Relaxed structures from a DFT study of the reaction SiH4* + Cl* → SiH3* + HCl* on Si-terminated IrSi(011) (axes b < a < c) precovered with 8.9 Cl per nm²

They can include metastable forms and reference structures, such as a clean host or a free molecule. Learned potentials proposed many of the starting structures, and made any amorphous part.

A slab (Cl14Ir48Si48), relaxed in rev-vdW-DF2 with the first 48 atoms held:
110
Lattice="13.176 0 0 -5.5698 11.9409 0 0 0 25" pbc="T T F"
Si 6.923 2.416 6
Si -0.296 2.818 6
Si 2.237 5.401 6
Si 8.194 5.803 6
Si -2.449 8.386 6
Si 3.507 8.788 6
Si 6.04 11.371 6
Si -1.179 11.774 6
Ir 0.398 0.6 6.788
Ir 4.62 2.107 6.788
Ir 8.888 3.585 6.788
Ir -0.066 5.092 6.788
Ir 4.201 6.571 6.788
Ir 8.423 8.078 6.788
Ir -0.485 9.556 6.788
Ir 3.737 11.063 6.788
Ir 6.696 0.194 7.05
Ir 10.963 1.672 7.05
Ir 2.009 3.179 7.05
Ir 6.277 4.657 7.05
Ir -2.677 6.164 7.05
Ir 1.59 7.643 7.05
Ir 5.812 9.15 7.05
Ir -3.096 10.628 7.05
Si 2.703 0.961 7.837
Si 8.66 1.364 7.837
Si 11.193 3.947 7.837
Si 3.973 4.349 7.837
Si 6.506 6.932 7.837
Si -0.713 7.334 7.837
Si 1.82 9.917 7.837
Si 7.777 10.319 7.837
Si 12.434 0.724 8.916
Si 5.215 1.126 8.916
Si 7.747 3.709 8.916
Si 0.528 4.111 8.916
Si 3.061 6.694 8.916
Si 9.018 7.096 8.916
Si -1.625 9.68 8.916
Si 4.331 10.082 8.916
Ir 10.131 0.415 9.704
Ir 1.222 1.894 9.704
Ir 5.444 3.401 9.704
Ir 9.712 4.879 9.704
Ir 0.758 6.386 9.704
Ir 5.025 7.864 9.704
Ir -3.929 9.371 9.704
Ir 0.339 10.849 9.704
Ir 2.851 4.488 9.945
Ir 2.443 8.959 9.898
Ir -2.251 11.936 9.892
Ir 7.537 1.51 9.971
Ir -1.362 2.996 10.003
Ir 7.132 5.988 10.016
Ir -1.848 7.482 9.955
Ir 6.64 10.475 9.972
Si -1.168 5.297 10.742
Si 0.178 8.607 10.731
Si -4.528 11.601 10.736
Si 3.527 2.262 10.753
Si 9.531 2.644 10.78
Si 4.844 5.631 10.76
Si 7.308 8.288 10.768
Si 2.629 11.223 10.78
Si 0.142 2.05 11.831
Si 6.094 2.507 11.826
Si 8.649 5.062 11.841
Si 5.189 11.448 11.835
Si 1.433 5.507 11.858
Si 3.96 8.082 11.874
Si -3.272 8.471 11.869
Si -0.751 11.036 11.864
Ir 2.102 3.275 12.52
Ir 1.643 7.798 12.524
Ir -3.065 10.764 12.488
Ir 6.77 0.302 12.584
Ir 11.021 1.748 12.621
Ir 6.345 4.753 12.63
Ir -2.558 6.258 12.596
Ir 5.921 9.266 12.636
Ir -0.516 4.272 12.747
Ir -0.98 8.817 12.725
Ir 4.163 1.359 12.837
Ir 8.433 2.857 12.846
Ir 3.717 5.852 12.757
Ir 7.966 7.273 12.783
Ir 7.55 11.809 12.837
Ir 3.271 10.32 12.863
Si 4.294 3.644 13.637
Si -0.266 6.612 13.583
Si 8.237 9.596 13.644
Si 8.977 0.65 13.708
Si 1.979 0.86 13.714
Si 10.446 3.939 13.681
Si 5.695 6.93 13.671
Si 1.009 9.852 13.672
Cl 0.87 3.576 14.648
Cl 5.548 0.629 14.714
Cl 11.868 0.766 14.724
Cl 7.174 3.797 14.737
Cl 9.394 6.633 14.698
Cl 4.682 9.613 14.749
Cl -0.203 6.598 15.644
Cl 4.085 3.776 15.69
Cl 10.556 3.855 15.744
Cl 5.774 6.831 15.736
Cl 8.328 9.568 15.706
Cl 1.036 9.764 15.737
Cl 8.841 0.687 15.773
Cl 2.058 0.811 15.776
